PBE+D3 gives rock-salt cadmium(II) oxide (remark: doubtful) a density of states within about 0.2 eV of the Fermi energy of 0.044 states/eV per atom.

PBEsol predicts that layered perovskite Sr2MoO4 (pressure: 8 GPa) has a density of states within about 0.2 eV of the Fermi energy of 0.328 states/eV per atom.

optB88-vdW predicts that NbZr3Si2Ge2 (space group Pm) has a density of states within about 0.2 eV of the Fermi energy of 0.446 states/eV per atom.

LAK predicts that GeSi3C3Sn (space group Cm) (+1% biaxial strain in the (100) plane) has a density of states within about 0.2 eV of the Fermi energy of 0.040 states/eV per atom.